Relaxed structures from a DFT study of these cases, among others:
- an antiparallel bilayer of CdI2-type ZnBr2 on GaSe in AbbA BaC stacking; sites lettered from the bottom, anions in capitals, strained to a common lattice
- an antiparallel bilayer of CdI2-type ZnBr2 on GaSe in AbbA CbA stacking; sites lettered from the bottom, anions in capitals, strained to a common lattice
- an antiparallel bilayer of CdI2-type ZnBr2 on GaSe midway between AbbA BaC and AbbA CbA stacking; sites lettered from the bottom, anions in capitals, strained to a common lattice
- an antiparallel bilayer of CdI2-type ZnBr2 on GaSe in AbbA AcB stacking; sites lettered from the bottom, anions in capitals, strained to a common lattice
- an antiparallel bilayer of CdI2-type ZnBr2 on GaSe sliding from AbbA BaC to AbbA CbA stacking; sites lettered from the bottom, anions in capitals, strained to a common lattice
- an antiparallel bilayer of CdI2-type ZnBr2 on GaSe with its upper layer shifted 1/6 of the cell's long diagonal from AbbA AcB stacking; sites lettered from the bottom, anions in capitals, strained to a common lattice
- an antiparallel bilayer of CdI2-type ZnBr2 on GaSe with its upper layer shifted 5/12 of the cell's long diagonal from AbbA AcB stacking; sites lettered from the bottom, anions in capitals, strained to a common lattice
- an antiparallel bilayer of CdI2-type ZnBr2 on GaSe with its upper layer shifted 7/12 of the cell's long diagonal from AbbA AcB stacking; sites lettered from the bottom, anions in capitals, strained to a common lattice

They can include metastable forms, forms that only their symmetry keeps from distorting, and reference structures, such as a clean host or a free molecule. Many lattices were held, and may come from another functional.

A free-standing sheet (2 Br and 1 Zn atoms), relaxed in r2SCAN+rVV10 with the lattice free:
3
Lattice="3.225 -1.862 0 3.225 1.862 0 0 0 17" pbc="T T F"
Br 0 0 7.02
Zn 2.15 0 8.5
Br 4.3 0 9.98

A free-standing sheet (2 Br and 1 Zn atoms), relaxed in r2SCAN+rVV10:
3
Lattice="3.2024 -1.862 0 3.2024 1.862 0 0 0 17" pbc="T T F"
Br 0.001 0 7.015
Zn 2.135 0 8.5
Br 4.269 0 9.985

A free-standing sheet (2 Br and 1 Zn atoms), relaxed in r2SCAN+rVV10:
3
Lattice="3.2398 -1.8705 0 3.2398 1.8705 0 0 0 17" pbc="T T F"
Br 0 0 7.026
Zn 2.16 0 8.5
Br 4.32 0 9.974

A free-standing sheet (2 Br, 2 Ga, 2 Se and 1 Zn atoms), relaxed in r2SCAN+rVV10:
7
Lattice="3.2398 -1.8705 0 3.2398 1.8705 0 0 0 25" pbc="T T F"
Se 0 0 6.692
Ga 2.16 0 7.859
Ga 2.16 0 10.291
Se 0 0 11.459
Br 0 0 15.376
Zn 4.32 0 16.851
Br 2.16 0 18.325

A free-standing sheet (2 Br, 2 Ga, 2 Se and 1 Zn atoms), relaxed in r2SCAN+rVV10 with the layers' lateral shift held:
7
Lattice="3.2398 -1.8705 0 3.2398 1.8705 0 0 0 25" pbc="T T F"
Se 0.009 0 6.818
Ga 2.168 0 7.986
Ga 2.153 0 10.417
Se 6.469 0 11.585
Br 1.1 0 15.234
Zn 5.388 0 16.709
Br 3.232 0 18.183

A free-standing sheet (2 Br, 2 Ga, 2 Se and 1 Zn atoms), relaxed in r2SCAN+rVV10:
7
Lattice="3.2398 -1.8705 0 3.2398 1.8705 0 0 0 25" pbc="T T F"
Se 0 0 6.995
Ga 2.16 0 8.162
Ga 2.16 0 10.594
Se 0 0 11.761
Br 2.16 0 15.085
Zn 0 0 16.559
Br 4.32 0 18.033

A free-standing sheet (2 Br, 2 Ga, 2 Se and 1 Zn atoms), relaxed in r2SCAN+rVV10 with the layers' lateral shift held:
7
Lattice="3.2398 -1.8705 0 3.2398 1.8705 0 0 0 25" pbc="T T F"
Se 6.476 0 6.963
Ga 2.156 0 8.13
Ga 2.163 0 10.562
Se 0.004 0 11.729
Br 2.697 0 15.105
Zn 0.541 0 16.579
Br 4.862 0 18.053

A free-standing sheet (2 Br, 2 Ga, 2 Se and 1 Zn atoms), relaxed in r2SCAN+rVV10 with the layers' lateral shift held:
7
Lattice="3.2398 -1.8705 0 3.2398 1.8705 0 0 0 25" pbc="T T F"
Se 6.479 0 6.941
Ga 2.159 0 8.109
Ga 2.161 0 10.54
Se 0 0 11.707
Br 3.244 0 15.127
Zn 1.078 0 16.6
Br 5.398 0 18.074

A free-standing sheet (2 Br, 2 Ga, 2 Se and 1 Zn atoms), relaxed in r2SCAN+rVV10 with the layers' lateral shift held:
7
Lattice="3.2398 -1.8705 0 3.2398 1.8705 0 0 0 25" pbc="T T F"
Se 0.003 0 6.967
Ga 2.162 0 8.135
Ga 2.158 0 10.566
Se 6.476 0 11.733
Br 3.794 0 15.099
Zn 1.611 0 16.573
Br 5.935 0 18.047

A free-standing sheet (2 Br, 2 Ga, 2 Se and 1 Zn atoms), relaxed in r2SCAN+rVV10:
7
Lattice="3.2398 -1.8705 0 3.2398 1.8705 0 0 0 25" pbc="T T F"
Se 0 0 7.003
Ga 2.16 0 8.17
Ga 2.16 0 10.602
Se 0 0 11.768
Br 4.32 0 15.075
Zn 2.16 0 16.549
Br 0 0 18.023

A free-standing sheet (2 Br, 2 Ga, 2 Se and 1 Zn atoms), relaxed in r2SCAN+rVV10 with the layers' lateral shift held:
7
Lattice="3.2398 -1.8705 0 3.2398 1.8705 0 0 0 25" pbc="T T F"
Se 6.472 0 6.819
Ga 2.152 0 7.986
Ga 2.166 0 10.418
Se 0.01 0 11.585
Br 5.378 0 15.233
Zn 3.251 0 16.709
Br 1.09 0 18.182

A free-standing sheet (2 Br and 1 Zn atoms), relaxed in rev-vdW-DF2 with the lattice free:
3
Lattice="3.2427 -1.8722 0 3.2427 1.8722 0 0 0 17" pbc="T T F"
Br 0 0 7.007
Zn 2.162 0 8.5
Br 4.324 0 9.993

A free-standing sheet (2 Br and 1 Zn atoms), relaxed in rev-vdW-DF2:
3
Lattice="3.22 -1.8722 0 3.22 1.8722 0 0 0 17" pbc="T T F"
Br 0.001 0 7.002
Zn 2.147 0 8.5
Br 4.292 0 9.998

A free-standing sheet (2 Br and 1 Zn atoms), relaxed in rev-vdW-DF2:
3
Lattice="3.2632 -1.884 0 3.2632 1.884 0 0 0 17" pbc="T T F"
Br 0 0 7.015
Zn 2.175 0 8.5
Br 4.351 0 9.985

A free-standing sheet (2 Br, 2 Ga, 2 Se and 1 Zn atoms), relaxed in rev-vdW-DF2:
7
Lattice="3.2632 -1.884 0 3.2632 1.884 0 0 0 25" pbc="T T F"
Se 0 0 6.678
Ga 2.175 0 7.867
Ga 2.175 0 10.318
Se 0 0 11.508
Br 0 0 15.357
Zn 4.351 0 16.845
Br 2.175 0 18.329

A free-standing sheet (2 Br, 2 Ga, 2 Se and 1 Zn atoms), relaxed in rev-vdW-DF2 with the layers' lateral shift held:
7
Lattice="3.2632 -1.884 0 3.2632 1.884 0 0 0 25" pbc="T T F"
Se 0.011 0 6.799
Ga 2.186 0 7.988
Ga 2.166 0 10.438
Se 6.514 0 11.628
Br 1.107 0 15.224
Zn 5.432 0 16.711
Br 3.251 0 18.195

A free-standing sheet (2 Br, 2 Ga, 2 Se and 1 Zn atoms), relaxed in rev-vdW-DF2:
7
Lattice="3.2632 -1.884 0 3.2632 1.884 0 0 0 25" pbc="T T F"
Se 0 0 6.977
Ga 2.175 0 8.166
Ga 2.175 0 10.616
Se 0 0 11.807
Br 2.175 0 15.074
Zn 0 0 16.56
Br 4.351 0 18.044

A free-standing sheet (2 Br, 2 Ga, 2 Se and 1 Zn atoms), relaxed in rev-vdW-DF2 with the layers' lateral shift held:
7
Lattice="3.2632 -1.884 0 3.2632 1.884 0 0 0 25" pbc="T T F"
Se 6.52 0 6.945
Ga 2.169 0 8.134
Ga 2.182 0 10.584
Se 0.007 0 11.774
Br 2.717 0 15.094
Zn 0.544 0 16.58
Br 4.897 0 18.064

A free-standing sheet (2 Br, 2 Ga, 2 Se and 1 Zn atoms), relaxed in rev-vdW-DF2 with the layers' lateral shift held:
7
Lattice="3.2632 -1.884 0 3.2632 1.884 0 0 0 25" pbc="T T F"
Se 6.525 0 6.926
Ga 2.174 0 8.115
Ga 2.178 0 10.565
Se 0.001 0 11.755
Br 3.268 0 15.111
Zn 1.086 0 16.598
Br 5.436 0 18.082

A free-standing sheet (2 Br, 2 Ga, 2 Se and 1 Zn atoms), relaxed in rev-vdW-DF2 with the layers' lateral shift held:
7
Lattice="3.2632 -1.884 0 3.2632 1.884 0 0 0 25" pbc="T T F"
Se 0.003 0 6.953
Ga 2.179 0 8.142
Ga 2.173 0 10.593
Se 6.522 0 11.782
Br 3.82 0 15.083
Zn 1.627 0 16.569
Br 5.974 0 18.053

A free-standing sheet (2 Br, 2 Ga, 2 Se and 1 Zn atoms), relaxed in rev-vdW-DF2:
7
Lattice="3.2632 -1.884 0 3.2632 1.884 0 0 0 25" pbc="T T F"
Se 0 0 6.995
Ga 2.175 0 8.184
Ga 2.175 0 10.635
Se 0 0 11.824
Br 4.351 0 15.05
Zn 2.175 0 16.536
Br 0 0 18.02

A free-standing sheet (2 Br, 2 Ga, 2 Se and 1 Zn atoms), relaxed in rev-vdW-DF2 with the layers' lateral shift held:
7
Lattice="3.2632 -1.884 0 3.2632 1.884 0 0 0 25" pbc="T T F"
Se 6.516 0 6.801
Ga 2.165 0 7.99
Ga 2.183 0 10.44
Se 0.012 0 11.631
Br 5.415 0 15.22
Zn 3.271 0 16.708
Br 1.104 0 18.192

A free-standing sheet (2 Br and 1 Zn atoms), relaxed in optB86b-vdW with the lattice free:
3
Lattice="3.2341 -1.8672 0 3.2341 1.8672 0 0 0 17" pbc="T T F"
Br 0 0 7.006
Zn 2.156 0 8.5
Br 4.312 0 9.994

A free-standing sheet (2 Br and 1 Zn atoms), relaxed in optB86b-vdW:
3
Lattice="3.2115 -1.8672 0 3.2115 1.8672 0 0 0 17" pbc="T T F"
Br 0.001 0 7.001
Zn 2.141 0 8.5
Br 4.281 0 9.999

A free-standing sheet (2 Br and 1 Zn atoms), relaxed in optB86b-vdW:
3
Lattice="3.2549 -1.8792 0 3.2549 1.8792 0 0 0 17" pbc="T T F"
Br 0 0 7.015
Zn 2.17 0 8.5
Br 4.34 0 9.985

A free-standing sheet (2 Br, 2 Ga, 2 Se and 1 Zn atoms), relaxed in optB86b-vdW:
7
Lattice="3.2549 -1.8792 0 3.2549 1.8792 0 0 0 26" pbc="T T F"
Se 0 0 7.187
Ga 2.17 0 8.379
Ga 2.17 0 10.824
Se 0 0 12.017
Br 0 0 15.845
Zn 4.34 0 17.333
Br 2.17 0 18.818

A free-standing sheet (2 Br, 2 Ga, 2 Se and 1 Zn atoms), relaxed in optB86b-vdW with the layers' lateral shift held:
7
Lattice="3.2549 -1.8792 0 3.2549 1.8792 0 0 0 26" pbc="T T F"
Se 0.012 0 7.305
Ga 2.182 0 8.497
Ga 2.16 0 10.942
Se 6.496 0 12.135
Br 1.104 0 15.714
Zn 5.418 0 17.202
Br 3.242 0 18.687

A free-standing sheet (2 Br, 2 Ga, 2 Se and 1 Zn atoms), relaxed in optB86b-vdW:
7
Lattice="3.2549 -1.8792 0 3.2549 1.8792 0 0 0 26" pbc="T T F"
Se 0 0 7.477
Ga 2.17 0 8.669
Ga 2.17 0 11.114
Se 0 0 12.307
Br 2.17 0 15.572
Zn 0 0 17.059
Br 4.34 0 18.544

A free-standing sheet (2 Br, 2 Ga, 2 Se and 1 Zn atoms), relaxed in optB86b-vdW with the layers' lateral shift held:
7
Lattice="3.2549 -1.8792 0 3.2549 1.8792 0 0 0 26" pbc="T T F"
Se 6.503 0 7.45
Ga 2.164 0 8.642
Ga 2.176 0 11.087
Se 0.007 0 12.28
Br 2.71 0 15.585
Zn 0.543 0 17.072
Br 4.884 0 18.557

A free-standing sheet (2 Br, 2 Ga, 2 Se and 1 Zn atoms), relaxed in optB86b-vdW with the layers' lateral shift held:
7
Lattice="3.2549 -1.8792 0 3.2549 1.8792 0 0 0 26" pbc="T T F"
Se 6.508 0 7.423
Ga 2.168 0 8.615
Ga 2.173 0 11.06
Se 0.001 0 12.254
Br 3.26 0 15.613
Zn 1.083 0 17.101
Br 5.421 0 18.586

A free-standing sheet (2 Br, 2 Ga, 2 Se and 1 Zn atoms), relaxed in optB86b-vdW with the layers' lateral shift held:
7
Lattice="3.2549 -1.8792 0 3.2549 1.8792 0 0 0 26" pbc="T T F"
Se 0.004 0 7.457
Ga 2.173 0 8.649
Ga 2.168 0 11.094
Se 6.505 0 12.286
Br 3.811 0 15.576
Zn 1.623 0 17.063
Br 5.958 0 18.548

A free-standing sheet (2 Br, 2 Ga, 2 Se and 1 Zn atoms), relaxed in optB86b-vdW:
7
Lattice="3.2549 -1.8792 0 3.2549 1.8792 0 0 0 26" pbc="T T F"
Se 0 0 7.488
Ga 2.17 0 8.68
Ga 2.17 0 11.125
Se 0 0 12.318
Br 4.34 0 15.558
Zn 2.17 0 17.045
Br 0 0 18.53

A free-standing sheet (2 Br, 2 Ga, 2 Se and 1 Zn atoms), relaxed in optB86b-vdW with the layers' lateral shift held:
7
Lattice="3.2549 -1.8792 0 3.2549 1.8792 0 0 0 26" pbc="T T F"
Se 6.499 0 7.308
Ga 2.159 0 8.5
Ga 2.178 0 10.945
Se 0.013 0 12.138
Br 5.402 0 15.71
Zn 3.262 0 17.198
Br 1.101 0 18.683

A free-standing sheet (2 Br and 1 Zn atoms), relaxed in LDA with the lattice free:
3
Lattice="3.1642 -1.8268 0 3.1642 1.8268 0 0 0 17" pbc="T T F"
Br 0 0 7.037
Zn 2.109 0 8.5
Br 4.219 0 9.963

A free-standing sheet (2 Br and 1 Zn atoms), relaxed in LDA:
3
Lattice="3.142 -1.8268 0 3.142 1.8268 0 0 0 17" pbc="T T F"
Br 0 0 7.032
Zn 2.095 0 8.5
Br 4.189 0 9.968

A free-standing sheet (2 Br and 1 Zn atoms), relaxed in LDA:
3
Lattice="3.1922 -1.843 0 3.1922 1.843 0 0 0 17" pbc="T T F"
Br 0 0 7.05
Zn 2.128 0 8.5
Br 4.256 0 9.95

A free-standing sheet (2 Br, 2 Ga, 2 Se and 1 Zn atoms), relaxed in LDA:
7
Lattice="3.1922 -1.843 0 3.1922 1.843 0 0 0 25" pbc="T T F"
Se 0 0 6.772
Ga 2.128 0 7.949
Ga 2.128 0 10.352
Se 0 0 11.53
Br 0 0 15.325
Zn 4.256 0 16.778
Br 2.128 0 18.228

A free-standing sheet (2 Br, 2 Ga, 2 Se and 1 Zn atoms), relaxed in LDA with the layers' lateral shift held:
7
Lattice="3.1922 -1.843 0 3.1922 1.843 0 0 0 25" pbc="T T F"
Se 0.007 0 6.895
Ga 2.135 0 8.071
Ga 2.122 0 10.474
Se 6.376 0 11.652
Br 1.075 0 15.188
Zn 5.316 0 16.64
Br 3.185 0 18.09

A free-standing sheet (2 Br, 2 Ga, 2 Se and 1 Zn atoms), relaxed in LDA:
7
Lattice="3.1922 -1.843 0 3.1922 1.843 0 0 0 25" pbc="T T F"
Se 0 0 7.095
Ga 2.128 0 8.272
Ga 2.128 0 10.674
Se 0 0 11.853
Br 2.128 0 15.003
Zn 0 0 16.456
Br 4.256 0 17.906

A free-standing sheet (2 Br, 2 Ga, 2 Se and 1 Zn atoms), relaxed in LDA with the layers' lateral shift held:
7
Lattice="3.1922 -1.843 0 3.1922 1.843 0 0 0 25" pbc="T T F"
Se 6.379 0 7.056
Ga 2.122 0 8.232
Ga 2.134 0 10.635
Se 0.006 0 11.813
Br 2.659 0 15.033
Zn 0.532 0 16.487
Br 4.789 0 17.936

A free-standing sheet (2 Br, 2 Ga, 2 Se and 1 Zn atoms), relaxed in LDA with the layers' lateral shift held:
7
Lattice="3.1922 -1.843 0 3.1922 1.843 0 0 0 25" pbc="T T F"
Se 6.383 0 7.036
Ga 2.126 0 8.213
Ga 2.13 0 10.615
Se 0.001 0 11.793
Br 3.197 0 15.053
Zn 1.063 0 16.506
Br 5.317 0 17.956

A free-standing sheet (2 Br, 2 Ga, 2 Se and 1 Zn atoms), relaxed in LDA with the layers' lateral shift held:
7
Lattice="3.1922 -1.843 0 3.1922 1.843 0 0 0 25" pbc="T T F"
Se 0.002 0 7.062
Ga 2.13 0 8.239
Ga 2.127 0 10.642
Se 6.381 0 11.82
Br 3.734 0 15.024
Zn 1.593 0 16.478
Br 5.846 0 17.927

A free-standing sheet (2 Br, 2 Ga, 2 Se and 1 Zn atoms), relaxed in LDA:
7
Lattice="3.1922 -1.843 0 3.1922 1.843 0 0 0 25" pbc="T T F"
Se 0 0 7.106
Ga 2.128 0 8.283
Ga 2.128 0 10.686
Se 0 0 11.864
Br 4.256 0 14.988
Zn 2.128 0 16.442
Br 0 0 17.891

A free-standing sheet (2 Br, 2 Ga, 2 Se and 1 Zn atoms), relaxed in LDA with the layers' lateral shift held:
7
Lattice="3.1922 -1.843 0 3.1922 1.843 0 0 0 25" pbc="T T F"
Se 6.378 0 6.895
Ga 2.122 0 8.072
Ga 2.133 0 10.474
Se 0.007 0 11.653
Br 5.306 0 15.186
Zn 3.197 0 16.639
Br 1.073 0 18.089

A free-standing sheet (2 Br, 2 Ga, 2 Se and 1 Zn atoms), relaxed in r2SCAN+rVV10 with the layers' lateral shift held:
7
Lattice="3.2398 -1.8705 0 3.2398 1.8705 0 0 0 25" pbc="T T F"
Se 3.239 1.862 6.885
Ga 2.159 -0.008 8.053
Ga 2.161 0.006 10.485
Se 3.241 -1.86 11.652
Br 3.244 0.455 15.182
Zn 1.078 0.471 16.657
Br 5.398 0.477 18.131
